Relaxed structures from a DFT study of atomic F adsorbed on Rh(100)

They can include metastable forms and reference structures, such as a clean host or a free molecule. Learned potentials proposed many of the starting structures, and made any amorphous part.

A slab (FRh80), relaxed in rev-vdW-DF2 with the first 48 atoms held:
81
Lattice="10.7803 0 0 0 10.7803 0 0 0 22.5" pbc="T T F"
Rh 0 0 6
Rh 2.695 0 6
Rh 5.39 0 6
Rh 8.085 0 6
Rh 0 2.695 6
Rh 2.695 2.695 6
Rh 5.39 2.695 6
Rh 8.085 2.695 6
Rh 0 5.39 6
Rh 2.695 5.39 6
Rh 5.39 5.39 6
Rh 8.085 5.39 6
Rh 0 8.085 6
Rh 2.695 8.085 6
Rh 5.39 8.085 6
Rh 8.085 8.085 6
Rh 1.347 1.347 7.906
Rh 4.043 1.347 7.906
Rh 6.738 1.347 7.906
Rh 9.433 1.347 7.906
Rh 1.347 4.043 7.906
Rh 4.043 4.043 7.906
Rh 6.738 4.043 7.906
Rh 9.433 4.043 7.906
Rh 1.347 6.738 7.906
Rh 4.043 6.738 7.906
Rh 6.738 6.738 7.906
Rh 9.433 6.738 7.906
Rh 1.347 9.433 7.906
Rh 4.043 9.433 7.906
Rh 6.738 9.433 7.906
Rh 9.433 9.433 7.906
Rh 0 0 9.811
Rh 2.695 0 9.811
Rh 5.39 0 9.811
Rh 8.085 0 9.811
Rh 0 2.695 9.811
Rh 2.695 2.695 9.811
Rh 5.39 2.695 9.811
Rh 8.085 2.695 9.811
Rh 0 5.39 9.811
Rh 2.695 5.39 9.811
Rh 5.39 5.39 9.811
Rh 8.085 5.39 9.811
Rh 0 8.085 9.811
Rh 2.695 8.085 9.811
Rh 5.39 8.085 9.811
Rh 8.085 8.085 9.811
Rh 4.03 1.337 11.745
Rh 6.738 1.349 11.728
Rh 9.445 1.338 11.745
Rh 1.348 1.351 11.743
Rh 1.347 4.044 11.726
Rh 4.047 4.04 11.725
Rh 6.737 4.043 11.729
Rh 9.428 4.04 11.725
Rh 1.347 6.736 11.726
Rh 4.047 6.74 11.725
Rh 6.737 6.737 11.729
Rh 9.428 6.74 11.725
Rh 1.347 9.43 11.743
Rh 4.03 9.443 11.745
Rh 6.737 9.431 11.728
Rh 9.444 9.443 11.745
Rh 2.704 2.718 13.549
Rh 10.775 2.719 13.549
Rh 2.704 8.062 13.549
Rh 10.774 8.062 13.549
Rh 2.758 0 13.618
Rh 5.41 0 13.555
Rh 8.068 0 13.555
Rh 10.716 0 13.62
Rh 5.396 2.698 13.555
Rh 8.082 2.699 13.555
Rh 0.001 5.39 13.55
Rh 2.697 5.39 13.55
Rh 5.391 5.39 13.553
Rh 8.087 5.39 13.553
Rh 5.396 8.082 13.555
Rh 8.082 8.081 13.555
F 1.348 0.001 15.18

A slab (FRh80), relaxed in rev-vdW-DF2 with the first 48 atoms held:
81
Lattice="10.7803 0 0 0 10.7803 0 0 0 22.5" pbc="T T F"
Rh 0 0 6
Rh 2.695 0 6
Rh 5.39 0 6
Rh 8.085 0 6
Rh 0 2.695 6
Rh 2.695 2.695 6
Rh 5.39 2.695 6
Rh 8.085 2.695 6
Rh 0 5.39 6
Rh 2.695 5.39 6
Rh 5.39 5.39 6
Rh 8.085 5.39 6
Rh 0 8.085 6
Rh 2.695 8.085 6
Rh 5.39 8.085 6
Rh 8.085 8.085 6
Rh 1.347 1.347 7.906
Rh 4.043 1.347 7.906
Rh 6.738 1.347 7.906
Rh 9.433 1.347 7.906
Rh 1.347 4.043 7.906
Rh 4.043 4.043 7.906
Rh 6.738 4.043 7.906
Rh 9.433 4.043 7.906
Rh 1.347 6.738 7.906
Rh 4.043 6.738 7.906
Rh 6.738 6.738 7.906
Rh 9.433 6.738 7.906
Rh 1.347 9.433 7.906
Rh 4.043 9.433 7.906
Rh 6.738 9.433 7.906
Rh 9.433 9.433 7.906
Rh 0 0 9.811
Rh 2.695 0 9.811
Rh 5.39 0 9.811
Rh 8.085 0 9.811
Rh 0 2.695 9.811
Rh 2.695 2.695 9.811
Rh 5.39 2.695 9.811
Rh 8.085 2.695 9.811
Rh 0 5.39 9.811
Rh 2.695 5.39 9.811
Rh 5.39 5.39 9.811
Rh 8.085 5.39 9.811
Rh 0 8.085 9.811
Rh 2.695 8.085 9.811
Rh 5.39 8.085 9.811
Rh 8.085 8.085 9.811
Rh 4.043 1.347 11.729
Rh 9.433 1.346 11.726
Rh 1.352 1.35 11.725
Rh 6.733 1.35 11.725
Rh 4.043 4.041 11.728
Rh 9.433 4.04 11.743
Rh 1.335 4.053 11.745
Rh 6.75 4.053 11.745
Rh 1.335 6.728 11.745
Rh 4.043 6.739 11.728
Rh 6.749 6.728 11.745
Rh 9.433 6.741 11.743
Rh 1.352 9.43 11.725
Rh 4.043 9.433 11.729
Rh 6.733 9.43 11.725
Rh 9.433 9.434 11.726
Rh 0.007 2.672 13.549
Rh 8.078 2.672 13.549
Rh 0.007 8.108 13.549
Rh 8.078 8.108 13.549
Rh 0 0 13.55
Rh 2.694 0 13.553
Rh 5.391 0 13.553
Rh 8.085 0 13.55
Rh 2.699 2.692 13.555
Rh 5.386 2.692 13.555
Rh 0.065 5.391 13.62
Rh 2.714 5.39 13.555
Rh 5.372 5.39 13.555
Rh 8.02 5.392 13.62
Rh 2.7 8.089 13.555
Rh 5.386 8.089 13.555
F 9.433 5.392 15.18

A slab (FRh80), relaxed in rev-vdW-DF2 with the first 48 atoms held:
81
Lattice="10.7803 0 0 0 10.7803 0 0 0 22.5" pbc="T T F"
Rh 0 0 6
Rh 2.695 0 6
Rh 5.39 0 6
Rh 8.085 0 6
Rh 0 2.695 6
Rh 2.695 2.695 6
Rh 5.39 2.695 6
Rh 8.085 2.695 6
Rh 0 5.39 6
Rh 2.695 5.39 6
Rh 5.39 5.39 6
Rh 8.085 5.39 6
Rh 0 8.085 6
Rh 2.695 8.085 6
Rh 5.39 8.085 6
Rh 8.085 8.085 6
Rh 1.347 1.347 7.906
Rh 4.043 1.347 7.906
Rh 6.738 1.347 7.906
Rh 9.433 1.347 7.906
Rh 1.347 4.043 7.906
Rh 4.043 4.043 7.906
Rh 6.738 4.043 7.906
Rh 9.433 4.043 7.906
Rh 1.347 6.738 7.906
Rh 4.043 6.738 7.906
Rh 6.738 6.738 7.906
Rh 9.433 6.738 7.906
Rh 1.347 9.433 7.906
Rh 4.043 9.433 7.906
Rh 6.738 9.433 7.906
Rh 9.433 9.433 7.906
Rh 0 0 9.811
Rh 2.695 0 9.811
Rh 5.39 0 9.811
Rh 8.085 0 9.811
Rh 0 2.695 9.811
Rh 2.695 2.695 9.811
Rh 5.39 2.695 9.811
Rh 8.085 2.695 9.811
Rh 0 5.39 9.811
Rh 2.695 5.39 9.811
Rh 5.39 5.39 9.811
Rh 8.085 5.39 9.811
Rh 0 8.085 9.811
Rh 2.695 8.085 9.811
Rh 5.39 8.085 9.811
Rh 8.085 8.085 9.811
Rh 1.35 1.345 11.728
Rh 4.045 1.349 11.729
Rh 6.736 1.349 11.729
Rh 9.431 1.345 11.728
Rh 1.349 4.044 11.729
Rh 4.045 4.04 11.728
Rh 6.736 4.04 11.728
Rh 9.431 4.045 11.729
Rh 1.342 6.743 11.749
Rh 4.041 6.736 11.729
Rh 6.74 6.736 11.728
Rh 9.439 6.744 11.749
Rh 4.04 9.434 11.728
Rh 6.741 9.434 11.728
Rh 1.339 9.424 11.751
Rh 9.442 9.423 11.751
Rh 5.391 8.085 13.55
Rh 0 0.022 13.557
Rh 2.702 0.008 13.554
Rh 8.078 0.008 13.554
Rh 0 2.692 13.55
Rh 2.694 2.695 13.555
Rh 5.39 2.695 13.557
Rh 8.086 2.695 13.555
Rh 0 5.366 13.559
Rh 2.704 5.382 13.553
Rh 5.39 5.391 13.555
Rh 8.077 5.382 13.553
Rh -0.001 8.089 13.627
Rh 2.719 8.086 13.557
Rh 8.062 8.086 13.557
Rh 5.39 10.778 13.555
F 0.019 7.956 15.558
